Crystal & Symmetry & System & Method & Remark & Result \\
\hline
orthorhombic NbSi$_{2}$Ti & Cmmm & - & PBEsol & - & wavenumber of the lowest-lying optical phonon at the Brillouin zone centre (negative if imaginary) 64.85 cm-1 \\
Zn7S4Se3 & R3m & - & Stillinger-Weber (force field) & - & VRH shear modulus G 29.84 GPa; polycrystalline Young's modulus (Hill) 79.88 GPa; second-order elastic constant C$_{11}$ 126.0 GPa; second-order elastic constant C$_{12}$ 62.54 GPa; second-order elastic constant C$_{13}$ 59.33 GPa; second-order elastic constant C$_{33}$ 128.3 GPa \\
orthorhombic Ge$_{2}$O$_{6}$ScTa & Pmm2 & - & r²SCAN+rVV10 & doubtful: it includes the strain energy of another functional's geometry & heat of formation -2.40 eV/atom \\
hexagonal lithium peroxide & P6$_{3}$/mmc & -0.8% uniaxial strain along [11-20] & PBE & - & wavenumber of the lowest-lying optical phonon at the Brillouin zone centre (negative if imaginary) 124.7 cm-1; mean electronic dielectric constant ε$_{∞}$ 3.164; n$_{avg}$ (long-wavelength limit, mean over directions) 1.779 \\
monoclinic B$_{2}$Ba$_{2}$CaO$_{6}$ & C2/m & -3% biaxial strain in the (001) plane & PBEsol & - & calculated energy gap 4.10 eV \\
orthorhombic AgCu$_{3}$O$_{2}$ & Cmce & +2% uniaxial strain along [100], other dimensions held & WC & - & calculated energy gap 0.48 eV \\
WGeSi & I4mm & - & PBE & - & near-Fermi-level density of states (DOS, window half-width ≈ 0.2 eV) 0.178 states/eV per atom; average Fermi velocity 4.717 10⁵ m/s; VRH shear modulus G 155.0 GPa; polycrystalline Young's modulus (Hill) 367.0 GPa; second-order elastic constant C$_{11}$ 357.7 GPa; second-order elastic constant C$_{12}$ 122.3 GPa \\
monoclinic CdSbSe$_{3}$ & C2/m & - & revPBE+D3(BJ) & - & hole effective mass (harmonic mean over directions) 0.304 mₑ \\